Calculated properties

According to r2SCAN meta-GGA, the (10-10) facet of hexagonal BP2Ti6 (No. 189) (16.9 Å film) has a work function φ of 3.85 eV.
At the HSE06 hybrid DFT level, a neutral germanium antisite on the gold site (GeAu) (4-fold site) in tetragonal Au3Ge4La2Mn (No. 115) (30-atom cell) shows an electronic density of states near the Fermi level (within about 0.4 eV) of 0.309 states/eV per atom, a spin polarization around the Fermi energy of -13.25 %, a total magnetization of the cell of 13.58 Bohr magnetons and a largest on-site spin moment of 4.327 Bohr magnetons.
At the HSE06 hybrid DFT level, the (110) facet of monoclinic Hg2ORb4 (No. 12) (12.3 Å film) (remark: doubtful: it includes the strain energy of another functional's geometry) shows a surface energy of 0.11 J/m^2.
According to HSE06 hybrid DFT, tetragonal ordered Ta0.75Nb0.25Zn (No. 107) has a theoretical band gap of 0.00 eV.
According to r2SCAN meta-GGA, the (10-10) facet of hexagonal PtSnY (No. 189) (6.4 Å film) has an average distance from each atom to its closest neighbor of 2.802 Å, a film thickness (nucleus to nucleus) of 4.946 Å and a smallest interatomic separation of 2.698 Å.
According to DFT (PBEsol), hexagonal AsC2Cr4Ge (No. 187) (remark: doubtful) has a magnetic moment of 0.01 μB/atom.
According to LAK, hexagonal OZr3 (No. 182) has an electronic density of states near the Fermi level (within about 0.4 eV) of 0.581 states/eV per atom.
According to mBEEF, monoclinic IrPdSi2 (No. 11) has an atomic volume of 14.2 Å^3/atom.
According to DFT-LDA, a neutral vacancy on the gallium sublattice (VGa) in cubic calcium gallate (No. 227) (28-atom cell) has a total magnetization of the cell of 3 Bohr magnetons and a largest on-site spin moment of 0.440 Bohr magnetons.
At the WC level, copper substituting for zinc (CuZn) in hexagonal CoLa6Zn2 (No. 189) (1 in 6) shows an electronic density of states near the Fermi level (within about 0.4 eV) of 1.223 states/eV per atom.
According to DFT (PBEsol), the (110) facet of monoclinic CrV3W (No. 12) (8.7 Å film) has a theoretical band gap of 0.00 eV.
At the r2SCAN meta-GGA level, La3Ir2 (R-3) shows a lattice parameter a of 8.913 Å and a c lattice constant of 17.51 Å.